Relaxed structures from a DFT study of these cases:
- an N vacancy with added F near the interface of Si3N4 on Si(001)
- an N vacancy near the interface of Si3N4 on Si(001)

They can include metastable forms and reference structures, such as a clean host or a free molecule. Learned potentials proposed many of the starting structures, and made any amorphous part.

A periodic cell (FH18N71Si163, charge +1, net moment 1 μB), relaxed in r2SCAN:
253
Lattice="11.5491 0 0 0 11.5491 0 0.5542 0.4135 28.1478" pbc="T T T"
N 6.891 3.528 0.029
Si 6.578 8.942 0.036
N 11.431 5.016 0.125
N 6.577 10.63 0.129
H 0.139 5.979 0.303
N 4.071 3.902 0.466
N 4.164 0.201 0.562
Si 9.743 0.445 0.796
Si 9.938 4.556 0.986
Si 9.737 8.466 0.96
Si 2.513 3.432 1.143
Si 5.671 3.785 1.216
Si 2.556 11.508 1.222
Si 2.828 7.713 1.324
Si 5.653 11.402 1.405
Si 5.225 7.826 1.541
Si 9.981 2.36 2.226
Si 2.147 5.65 2.345
Si 9.785 6.392 2.386
Si 5.899 5.801 2.508
Si 9.651 10.191 2.491
Si 6.009 1.902 2.578
Si 2.17 9.624 2.572
Si 2.281 1.788 2.71
Si 5.725 9.666 2.93
Si 8.05 2.149 3.729
Si 0.203 6.042 3.699
Si 0.217 2.139 3.791
Si 7.886 6.045 3.772
Si 0.111 9.873 3.77
Si 3.983 5.761 3.89
Si 7.833 9.845 3.95
Si 4.162 1.919 4.055
Si 3.846 9.73 4.216
Si 0.192 4.101 5.117
Si 7.939 4.071 5.117
Si 0.177 7.915 5.146
Si 0.174 0.215 5.198
Si 7.905 0.262 5.231
Si 7.862 7.881 5.243
Si 4.056 3.916 5.305
Si 3.962 7.69 5.319
Si 4.015 0.111 5.497
Si 9.837 4.05 6.519
Si 9.819 0.171 6.603
Si 2.073 4.023 6.566
Si 6.031 4.022 6.561
Si 2.03 7.843 6.613
Si 5.94 7.834 6.6
Si 9.817 7.853 6.553
Si 2.021 0.196 6.689
Si 6.022 0.176 6.686
Si 9.818 2.142 7.919
Si 9.818 5.942 7.938
Si 2.044 2.145 7.987
Si 5.982 2.137 7.98
Si 2.063 5.926 7.959
Si 5.972 5.923 7.959
Si 5.979 9.749 7.976
Si 2.075 9.764 7.976
Si 9.814 9.762 7.953
Si 4.013 2.148 9.292
Si 7.914 2.141 9.315
Si 11.691 2.144 9.348
Si 7.893 5.942 9.312
Si 11.717 5.929 9.336
Si 4.014 5.953 9.285
Si 7.891 9.73 9.339
Si 4.025 9.768 9.304
Si 11.721 9.739 9.351
Si 4.019 0.179 10.59
Si 7.892 0.174 10.6
Si 11.72 0.17 10.624
Si 3.999 4.063 10.674
Si 7.881 4.056 10.71
Si 11.72 4.054 10.738
Si 4.018 7.843 10.696
Si 7.876 7.813 10.738
Si 11.736 7.815 10.744
Si 5.95 0.215 11.918
Si 2.107 0.197 11.953
Si 5.914 4.079 12.035
Si 9.799 11.665 11.963
Si 2.114 4.075 12.093
Si 9.799 4.066 12.085
Si 2.126 7.827 12.123
Si 5.919 7.823 12.096
Si 9.804 7.777 12.103
Si 2.145 2.095 13.344
Si 5.879 2.119 13.303
Si 9.803 2.054 13.261
Si 9.8 9.752 13.347
Si 2.077 9.854 13.331
Si 5.977 9.863 13.273
Si 5.879 5.905 13.549
Si 2.144 5.926 13.597
Si 9.806 5.912 13.583
Si 7.846 2.023 14.525
Si 11.728 2.015 14.587
Si 4.05 10.015 14.579
Si 7.864 9.732 14.669
Si 11.709 9.779 14.714
Si 4.023 2.179 14.786
Si 7.81 5.846 14.902
Si 11.765 5.918 14.98
Si 4.029 5.91 15.112
Si 7.863 11.715 15.906
Si 4.124 8.202 15.965
Si 11.638 11.726 16.024
Si 4.027 0.275 16.133
Si 7.863 3.755 16.064
Si 11.72 3.785 16.083
Si 7.766 7.857 16.133
Si 11.831 7.973 16.235
Si 3.998 3.782 16.569
H 9.588 9.793 17.099
Si 9.678 0.71 17.283
Si 9.792 3.183 17.27
Si 9.73 8.308 17.294
Si 2.359 8.646 17.387
Si 6.056 11.691 17.392
Si 1.998 11.768 17.407
Si 5.905 8.51 17.466
Si 6.185 3.214 17.642
Si 1.803 3.278 17.725
N 6.098 10.115 18.166
N 2.108 10.212 18.236
N 6.36 1.546 18.435
N 1.622 1.617 18.493
N 2.751 7.391 18.534
N 5.642 7.339 18.722
N 9.805 4.058 18.843
H 6.35 6.609 18.768
H 11.555 7.034 18.8
N 1.331 4.497 18.92
H 6.805 10.078 18.912
N 6.608 4.328 18.955
N 4.011 5.043 19.437
Si 4.167 6.793 19.395
N 11.101 9.928 19.373
Si 9.904 11.189 19.402
Si 1.296 7.254 19.479
Si 8.223 4.151 19.647
Si 9.806 8.743 19.593
Si 11.326 4.252 19.746
Si 1.213 10.118 19.747
Si 0.79 1.352 20.077
N 8.733 10.092 20.109
Si 6.585 1.674 20.197
Si 5.328 4.194 20.225
Si 2.459 4.881 20.239
N 10.673 0.868 20.26
H 10.065 1.647 20.492
N 1.462 8.649 20.493
N 7.89 2.716 20.563
N 5.126 2.542 20.722
N 0.511 2.93 20.674
N 1.709 6.296 20.783
N 1.616 11.495 20.792
N 9.312 7.795 20.979
H 6.105 8.741 21
N 8.377 5.115 21.081
N 4.112 7.185 21.154
N 10.933 5.078 21.251
N 6.566 0.587 21.523
Si 2.506 7.718 21.489
H 6.55 5.678 21.563
Si 8.347 9.236 21.594
N 5.748 5.063 21.66
Si 9.598 6.19 21.673
N 6.605 9.225 21.744
H 3.073 9.631 21.651
N 3.098 4.442 21.807
Si 11.225 3.519 22.039
Si 8.32 3.632 21.975
Si 5.088 1.489 22.106
Si 2.71 10.975 22.093
N 4.324 11.476 22.088
Si 4.296 5.754 22.205
F 2.858 1.897 22.337
Si 5.907 10.715 22.282
N 9.779 2.786 22.379
H 11.617 8.713 22.449
H 11.028 11.567 22.783
Si 2.414 3.362 22.89
N 2.408 7.996 23.113
N 11.316 7.961 23.057
N 8.981 9.56 23.223
N 0.771 3.169 23.257
N 9.291 6.441 23.409
N 7.998 3.84 23.693
N 5.413 1.956 23.792
Si 9.823 8.104 23.822
N 2.101 10.741 23.766
N 10.91 11.537 23.796
N 8.257 0.981 23.922
Si 9.107 2.448 23.908
N 4.241 5.963 23.923
Si 1.095 7.389 23.942
N 6.242 10.796 24.03
N 1.368 5.755 24.138
H 4.513 7.939 24.159
Si 9.245 11.102 24.188
Si 2.681 9.171 24.328
N 3.089 3.558 24.399
Si 6.628 0.88 24.485
Si 8.406 5.351 24.47
H 0.632 5.237 24.613
N 4.355 8.839 24.605
Si 0.836 11.509 24.725
Si 2.862 5.242 24.795
Si 11.973 2.738 24.859
N 7.058 6.315 24.889
Si 4.482 2.779 25.034
Si 5.521 5.635 25.015
N 10.275 2.526 25.085
Si 5.613 9.77 25.25
N 1.43 8.374 25.346
N 1.324 1.47 25.485
N 10.115 8.397 25.549
N 5.259 4.122 25.769
N 8.846 10.84 25.874
N 11.958 4.057 25.953
N 9.133 4.912 26.006
N 11.939 10.693 26.117
N 6.599 1.032 26.22
N 3.942 1.727 26.297
Si 10.305 3.735 26.262
N 7.009 8.833 26.29
Si 11.686 9.02 26.252
Si 8.844 9.224 26.357
N 2.84 5.337 26.527
Si 6.787 7.073 26.451
N 4.78 10.575 26.479
N 5.216 6.499 26.578
Si 2.326 1.704 26.913
H 4.059 10.031 26.936
Si 5.051 0.627 26.987
Si 8.026 11.937 27.041
Si 4.478 5.036 27.074
Si 1.441 4.56 27.189
H 10.201 3.263 27.642
Si 8.603 5.092 27.68
N 7.8 6.583 27.707
Si 12.02 11.064 27.795
N 9.052 1.324 27.927
N 2.088 3.158 27.94
H 2.996 8.309 28.043
N 11.619 9.246 28.016
N 2.053 11.875 27.976
H 7.783 2.973 28.113
H 8.403 7.313 28.077
N 8.863 8.995 28.068

A periodic cell (FH18N71Si163), relaxed in r2SCAN:
253
Lattice="11.5491 0 0 0 11.5491 0 0.5542 0.4135 28.1478" pbc="T T T"
N 6.85 3.527 -0.001
Si 6.584 8.944 0.034
N 11.388 4.975 0.092
N 6.56 10.631 0.102
H 0.134 5.92 0.31
N 4.154 0.216 0.547
N 4.059 3.887 0.505
Si 9.73 0.422 0.748
Si 9.919 4.514 1.001
Si 9.737 8.443 0.955
Si 2.49 3.41 1.155
Si 5.672 3.774 1.237
Si 2.546 11.488 1.212
Si 2.828 7.702 1.318
Si 5.645 11.403 1.39
Si 5.226 7.822 1.534
Si 9.974 2.321 2.207
Si 2.135 5.641 2.339
Si 9.777 6.368 2.37
Si 5.898 5.799 2.509
Si 9.655 10.185 2.46
Si 6.006 1.888 2.579
Si 2.172 9.615 2.564
Si 2.261 1.759 2.705
Si 5.723 9.67 2.914
Si 8.047 2.134 3.724
Si 0.192 6.04 3.696
Si 0.2 2.124 3.788
Si 7.883 6.039 3.772
Si 0.11 9.87 3.761
Si 3.974 5.758 3.883
Si 7.838 9.839 3.93
Si 4.147 1.912 4.046
Si 3.848 9.724 4.209
Si 0.183 4.093 5.104
Si 7.934 4.062 5.107
Si 0.17 7.913 5.136
Si 0.166 0.206 5.197
Si 7.9 0.249 5.223
Si 7.856 7.882 5.232
Si 4.045 3.912 5.293
Si 3.95 7.691 5.311
Si 4.006 0.108 5.489
Si 9.827 4.05 6.513
Si 9.81 7.854 6.548
Si 9.81 0.168 6.603
Si 2.062 4.021 6.559
Si 6.021 4.02 6.551
Si 2.022 7.84 6.609
Si 5.932 7.833 6.591
Si 2.015 0.193 6.688
Si 6.014 0.174 6.679
Si 9.807 2.144 7.915
Si 5.965 5.925 7.949
Si 9.808 5.943 7.931
Si 2.036 2.146 7.986
Si 5.976 2.139 7.972
Si 2.05 5.925 7.955
Si 5.968 9.749 7.972
Si 2.063 9.76 7.975
Si 9.802 9.76 7.953
Si 7.902 2.148 9.315
Si 4.009 2.153 9.291
Si 11.68 2.151 9.347
Si 7.88 5.946 9.307
Si 11.705 5.932 9.333
Si 4.005 5.955 9.279
Si 7.878 9.737 9.339
Si 4.015 9.773 9.305
Si 11.711 9.744 9.352
Si 4.012 0.186 10.593
Si 7.882 0.183 10.603
Si 11.703 0.177 10.625
Si 3.995 4.071 10.677
Si 7.868 4.067 10.712
Si 11.706 4.063 10.741
Si 4.008 7.844 10.696
Si 7.862 7.817 10.737
Si 11.715 7.817 10.745
Si 2.094 0.216 11.949
Si 5.942 0.22 11.926
Si 5.905 4.092 12.048
Si 9.786 11.678 11.97
Si 2.106 4.085 12.092
Si 9.783 4.078 12.087
Si 2.109 7.837 12.115
Si 5.909 7.831 12.1
Si 9.783 7.79 12.108
Si 5.872 2.129 13.311
Si 9.791 2.07 13.268
Si 2.06 9.868 13.315
Si 5.971 9.867 13.286
Si 2.129 2.111 13.352
Si 9.78 9.764 13.359
Si 2.128 5.939 13.593
Si 5.874 5.925 13.57
Si 9.785 5.923 13.59
Si 7.839 2.025 14.532
Si 11.71 2.045 14.597
Si 4.027 10.033 14.562
Si 7.853 9.742 14.698
Si 11.702 9.802 14.702
Si 4.013 2.194 14.785
Si 7.802 5.861 14.937
Si 11.747 5.931 14.972
Si 4.007 5.953 15.115
Si 7.846 11.731 15.932
Si 4.085 8.257 15.991
Si 11.606 11.744 16.012
Si 3.999 0.282 16.126
Si 7.856 3.747 16.081
Si 11.7 3.809 16.112
Si 7.774 7.876 16.185
Si 11.8 7.988 16.214
Si 3.983 3.822 16.551
H 9.612 9.788 17.233
Si 9.668 0.636 17.329
Si 9.775 3.128 17.289
Si 9.754 8.3 17.35
Si 1.96 0.263 17.376
Si 2.29 8.727 17.393
Si 6.019 11.717 17.392
Si 5.889 8.571 17.469
Si 6.143 3.241 17.637
Si 1.825 3.302 17.721
H 0.374 6.282 18.072
N 6.085 10.159 18.197
N 2.039 10.271 18.243
N 1.637 1.662 18.448
N 6.237 1.581 18.455
N 2.624 7.573 18.637
N 5.563 7.405 18.715
H 6.25 6.654 18.76
N 9.769 3.999 18.877
N 6.6 4.369 18.943
H 6.834 10.143 18.911
N 1.359 4.438 18.979
Si 0.975 7.1 19.161
N 3.967 5.158 19.429
Si 4.08 6.904 19.386
Si 9.852 11.102 19.488
Si 10.496 8.287 19.583
N 11.106 9.91 19.583
Si 8.184 4.097 19.668
Si 11.304 4.226 19.749
Si 1.222 10.209 19.785
Si 0.785 1.401 20.018
N 10.691 0.896 20.107
Si 6.387 1.691 20.209
Si 5.316 4.34 20.181
Si 2.417 5.008 20.225
H 10.057 1.67 20.254
N 8.564 10.46 20.31
N 7.758 2.666 20.614
N 1.578 6.465 20.649
N 5.045 2.731 20.719
N 0.456 2.926 20.665
N 1.625 11.644 20.76
N 9.42 7.795 20.934
H 6.203 8.634 21.048
N 1.858 9.252 21.026
H 4.198 9.742 20.997
N 8.361 5.071 21.095
N 4.058 7.243 21.135
N 10.919 5.051 21.269
Si 2.451 7.742 21.437
N 5.975 0.576 21.511
Si 8.433 9.293 21.49
N 5.725 5.174 21.643
H 6.531 5.788 21.582
Si 9.582 6.179 21.656
N 3.003 4.614 21.828
N 6.696 9.155 21.771
N 4.12 10.242 21.882
Si 11.145 3.448 22.006
Si 8.255 3.6 21.994
Si 2.447 10.644 21.952
Si 4.901 1.796 22.15
Si 4.287 5.87 22.212
Si 5.782 10.539 22.271
F 3.324 1.503 22.35
N 9.71 2.732 22.375
H 11.662 8.639 22.482
H 11.016 11.595 22.754
Si 2.101 4.021 23.1
N 2.454 7.838 23.116
N 11.338 7.867 23.061
N 0.709 3.112 23.23
N 9.023 9.518 23.214
N 9.284 6.406 23.4
N 7.969 3.812 23.724
N 2.069 10.6 23.706
N 5.399 2.014 23.808
Si 9.824 8.068 23.807
N 10.908 11.544 23.768
N 8.205 0.92 23.857
Si 9.062 2.396 23.909
Si 1.114 7.265 23.909
N 4.319 5.981 23.958
N 6.065 10.796 24
N 1.481 5.572 24.086
Si 9.242 11.054 24.14
H 4.523 7.854 24.266
Si 2.686 9.048 24.317
Si 6.574 0.853 24.434
N 3.053 3.61 24.415
Si 8.429 5.322 24.481
H 0.801 5.103 24.745
N 4.326 8.739 24.726
Si 0.843 11.431 24.676
Si 11.935 2.647 24.838
Si 3.025 5.271 24.934
N 7.1 6.292 24.938
Si 4.423 2.777 25.035
N 10.239 2.478 25.088
Si 5.578 5.614 25.06
N 1.42 8.199 25.34
Si 5.562 9.744 25.274
N 1.315 1.4 25.455
N 10.11 8.351 25.544
N 5.181 4.127 25.796
N 8.845 10.825 25.837
N 11.971 4.019 25.902
N 9.152 4.88 26.02
N 11.999 10.587 26.067
N 6.577 1 26.174
Si 11.69 8.923 26.237
N 3.915 1.696 26.269
Si 10.312 3.695 26.262
N 7.006 8.829 26.287
Si 8.85 9.214 26.34
Si 6.818 7.074 26.484
N 4.75 10.558 26.503
N 2.826 5.391 26.619
N 5.254 6.479 26.62
Si 2.307 1.657 26.898
Si 5.039 0.614 26.977
H 4.054 10.014 26.995
Si 8.013 11.924 27.005
Si 4.484 5.052 27.143
Si 1.42 4.518 27.192
H 10.29 3.231 27.645
Si 8.604 5.067 27.692
N 7.84 6.579 27.725
Si 12.017 11.008 27.749
N 9.039 1.32 27.878
N 2.088 3.124 27.914
H 3.001 8.306 28.035
N 11.618 9.197 27.994
N 2.043 11.835 27.958
H 7.735 2.97 28.078
H 8.443 7.302 28.105
N 8.867 9.005 28.054

A periodic cell (FH18N71Si163, charge +2), relaxed in HSE06:
253
Lattice="11.5491 0 0 0 11.5491 0 0.5542 0.4135 28.1478" pbc="T T T"
N 6.827 3.547 0.005
N 11.373 4.997 0.109
Si 6.577 8.96 0.061
N 6.536 10.647 0.102
H 0.101 5.944 0.332
N 4.051 3.935 0.514
N 4.143 0.234 0.556
Si 9.706 0.44 0.777
Si 9.91 4.52 1.017
Si 9.729 8.457 0.967
Si 2.481 3.461 1.171
Si 2.537 11.52 1.233
Si 5.66 3.8 1.252
Si 2.825 7.728 1.343
Si 5.631 11.422 1.406
Si 5.219 7.833 1.56
Si 9.961 2.336 2.226
Si 2.128 5.668 2.354
Si 9.767 6.379 2.379
Si 5.896 5.813 2.528
Si 9.643 10.199 2.471
Si 5.995 1.908 2.589
Si 2.17 9.642 2.58
Si 2.256 1.793 2.711
Si 5.717 9.688 2.927
Si 8.036 2.147 3.735
Si 0.183 6.053 3.704
Si 0.193 2.139 3.797
Si 7.879 6.053 3.788
Si 0.104 9.886 3.767
Si 3.968 5.772 3.892
Si 7.831 9.852 3.943
Si 4.141 1.929 4.058
Si 3.843 9.74 4.222
Si 0.177 4.106 5.11
Si 7.93 4.074 5.118
Si 0.165 7.928 5.139
Si 0.162 0.219 5.201
Si 7.896 0.263 5.231
Si 7.853 7.895 5.242
Si 4.043 3.927 5.303
Si 3.947 7.704 5.316
Si 4.003 0.124 5.499
Si 9.825 4.058 6.518
Si 9.808 0.176 6.606
Si 2.057 4.031 6.561
Si 6.018 4.03 6.557
Si 2.018 7.849 6.61
Si 5.928 7.842 6.596
Si 9.808 7.863 6.552
Si 2.01 0.202 6.691
Si 6.012 0.184 6.685
Si 9.808 2.15 7.915
Si 9.807 5.951 7.931
Si 5.974 2.147 7.977
Si 2.033 2.155 7.983
Si 2.047 5.933 7.954
Si 5.964 5.933 7.952
Si 2.061 9.767 7.974
Si 5.966 9.756 7.974
Si 9.802 9.767 7.954
Si 4.003 2.156 9.287
Si 7.905 2.152 9.312
Si 11.68 2.153 9.345
Si 11.704 5.934 9.331
Si 4.004 5.958 9.277
Si 7.882 5.951 9.306
Si 7.879 9.74 9.338
Si 4.013 9.775 9.302
Si 11.711 9.746 9.351
Si 4.009 0.188 10.588
Si 7.885 0.186 10.596
Si 11.707 0.179 10.619
Si 3.993 4.072 10.671
Si 7.875 4.069 10.707
Si 11.707 4.063 10.734
Si 4.008 7.846 10.691
Si 7.865 7.819 10.735
Si 11.718 7.817 10.741
Si 2.094 0.208 11.946
Si 5.942 0.225 11.912
Si 5.909 4.087 12.031
Si 9.791 11.678 11.96
Si 2.103 4.081 12.083
Si 9.789 4.075 12.084
Si 2.11 7.83 12.11
Si 5.91 7.83 12.092
Si 9.788 7.786 12.103
Si 2.132 2.107 13.34
Si 5.876 2.13 13.3
Si 9.795 2.064 13.261
Si 9.788 9.764 13.344
Si 2.063 9.857 13.313
Si 5.971 9.874 13.265
Si 5.876 5.912 13.547
Si 2.129 5.93 13.586
Si 9.794 5.92 13.586
Si 7.842 2.022 14.523
Si 4.035 10.021 14.549
Si 11.716 2.033 14.586
Si 7.857 9.748 14.667
Si 11.702 9.784 14.7
Si 4.015 2.192 14.768
Si 7.802 5.848 14.91
Si 11.755 5.926 14.975
Si 4.015 5.923 15.091
Si 4.12 8.216 15.946
Si 7.839 11.724 15.922
Si 11.634 11.732 16.006
Si 4.004 0.281 16.101
Si 7.849 3.744 16.072
Si 11.698 3.797 16.096
Si 7.771 7.874 16.127
Si 11.839 7.982 16.227
Si 3.976 3.807 16.541
H 9.614 9.81 17.144
Si 9.681 0.682 17.271
Si 9.775 3.149 17.276
Si 9.742 8.314 17.28
Si 5.905 8.533 17.434
Si 2.359 8.684 17.364
Si 6.006 11.691 17.369
Si 1.988 11.801 17.37
Si 6.138 3.219 17.622
Si 1.798 3.316 17.72
N 6.061 10.128 18.173
N 2.124 10.258 18.233
N 6.227 1.549 18.451
N 1.625 1.643 18.481
N 2.772 7.462 18.559
H 6.37 6.638 18.737
N 5.662 7.364 18.706
N 9.775 3.983 18.881
H 11.575 7.247 18.892
H 6.829 10.091 18.852
N 6.612 4.313 18.955
N 1.323 4.53 18.951
N 4.004 5.112 19.446
Si 4.192 6.848 19.378
N 11.152 9.874 19.416
Si 9.944 11.136 19.369
Si 1.349 7.393 19.528
Si 9.839 8.693 19.588
Si 8.198 4.055 19.671
Si 11.31 4.24 19.74
Si 1.255 10.161 19.734
Si 0.779 1.373 20.022
N 8.779 10.055 20.108
N 10.695 0.818 20.243
Si 6.373 1.683 20.179
Si 5.341 4.293 20.187
Si 2.452 4.963 20.232
H 10.073 1.596 20.43
N 7.748 2.629 20.631
N 0.459 2.913 20.646
N 1.654 8.785 20.566
N 5.017 2.683 20.727
N 1.725 6.387 20.811
H 4.092 10.155 20.805
N 1.641 11.546 20.79
N 9.326 7.749 20.983
H 6.188 8.671 21.015
N 8.376 5.034 21.095
N 4.189 7.212 21.157
N 10.934 5.051 21.265
N 5.987 0.551 21.51
Si 2.614 7.752 21.496
H 6.581 5.693 21.589
Si 8.4 9.207 21.584
N 5.775 5.083 21.66
Si 9.583 6.139 21.68
N 6.672 9.212 21.729
N 3.074 4.517 21.826
N 4.039 10.287 21.816
Si 11.154 3.454 21.999
Si 8.259 3.578 22.005
Si 4.993 1.801 22.171
Si 4.343 5.795 22.21
Si 2.626 11.181 22.154
Si 5.741 10.536 22.291
F 3.308 1.282 22.352
N 9.723 2.721 22.371
H 11.619 8.575 22.377
H 11.011 11.594 22.785
N 11.328 7.863 23.037
Si 2.104 4.087 23.112
N 2.448 8.021 23.105
N 0.727 3.155 23.22
N 9.014 9.53 23.216
N 9.282 6.401 23.414
N 7.983 3.806 23.725
N 5.368 2.018 23.821
Si 9.833 8.062 23.821
N 2.11 10.768 23.76
N 10.896 11.547 23.795
N 8.202 0.936 23.866
Si 9.084 2.407 23.922
N 4.321 6.002 23.942
Si 1.139 7.346 23.884
N 6.038 10.808 23.997
N 1.53 5.646 24.063
Si 9.235 11.073 24.174
H 4.476 7.902 24.258
Si 2.681 9.166 24.345
N 3.031 3.634 24.433
Si 6.573 0.858 24.458
Si 8.424 5.317 24.503
H 0.829 5.191 24.717
N 4.317 8.8 24.704
Si 0.807 11.52 24.743
Si 11.958 2.732 24.846
N 7.101 6.297 24.943
Si 3.047 5.295 24.952
N 10.267 2.525 25.083
Si 4.397 2.804 25.069
Si 5.57 5.649 25.067
N 1.407 8.304 25.306
Si 5.571 9.755 25.308
N 1.301 1.472 25.486
N 10.107 8.391 25.536
N 5.147 4.168 25.796
N 8.817 10.836 25.843
N 11.971 4.11 25.883
N 9.136 4.883 26.036
N 11.978 10.647 26.102
N 6.562 1.01 26.178
Si 11.675 8.983 26.248
N 3.904 1.71 26.28
Si 10.324 3.73 26.278
N 6.996 8.846 26.279
Si 8.833 9.229 26.355
Si 6.819 7.092 26.491
N 4.733 10.576 26.507
N 2.82 5.447 26.625
N 5.245 6.515 26.604
Si 2.298 1.702 26.936
Si 5.027 0.626 26.998
H 4.076 10.017 27.033
Si 8 11.939 27.028
Si 1.414 4.569 27.201
Si 4.471 5.098 27.161
H 10.345 3.228 27.65
Si 8.588 5.077 27.711
N 7.838 6.597 27.726
Si 12 11.047 27.794
N 9.037 1.335 27.874
N 2.089 3.176 27.912
N 11.602 9.229 27.996
N 2.026 11.878 27.98
H 7.713 2.993 28.09
H 8.425 7.317 28.129
H 3.009 8.332 28.057
N 8.854 9.02 28.058
